First-principles data

Sn0.881Ge0.119O2 (space group P42/mnm, no. 136), random alloy; DFT (r2SCAN); mixing energy: 17.2 meV/atom; interaction parameter: 0.491 eV per shared site; density: 6.85 g/cm³; volume above Vegard's law: 0.1 %
Sr2.2Ba0.8V2O8 (space group R-3m, no. 166), random alloy; hybrid DFT (HSE06) (remark: The cell didn't keep the structure that is given, since the atoms of one kind of site moved 0.18 Å together, so its values are those of a distorted form); computed band gap with spin-orbit coupling: 5.33 eV; computed least direct gap: 5.56 eV
orthorhombic ZnGeN2 (space group Pna21), Ge on Zn's site, in equilibrium with the phases into which the crystal would decompose; r2SCAN with HSE06 band edges; formation energy with Fermi level in mid gap: 0.80 eV
InP, pair made of In-site Si and In-site Be; DFT (r2SCAN); lowest energy found relative to the nearest pair (charge 0, 5.91 Å apart): -0.03 eV
monoclinic AgV3O8(100) surface (space group P21/m, no. 11), O termination above O and VO; DFT (r2SCAN); outer atoms move out from slab middle (O): -0.08 Å
trigonal HfMo2O8 (space group P-31c, no. 163), Mo antisite on the Hf site, Wyckoff position 2b at (0, 0, 0); hybrid DFT (HSE06); transition level above valence band (+2/+1): 2.11 eV; transition level below conduction band (+2/+1): 2.56 eV; transition level above valence band (+1/0): 2.74 eV; transition level below conduction band (+1/0): 1.92 eV; transition level above valence band (0/-1): 3.60 eV; transition level below conduction band (0/-1): 1.07 eV
orthorhombic NiC6N2H4Br2(010) surface (space group Pmc21, no. 26), H (out of HBr) termination above C (out of 3 C), H, H, 2 C (out of 3 C), Br (out of HBr) and CN, from the bulk band edges; r2SCAN+rVV10; electron affinity: 2.82 eV
trigonal Ca3Cu2Zn2P4(01-13) surface (space group P-3m1, no. 164), Zn termination above P, from the bulk band edges; hybrid DFT (HSE06); ionization energy: 3.40 eV